MACE-MPA-0 (machine-learned potential) gives CaZn2Sb2 (space group P-3m1) a formation energy from the elements of -0.46 eV/atom.
PBE+D3(BJ) predicts that NbSnSe2Te2 (space group P2/m) has a formation energy from the elements of -0.39 eV/atom.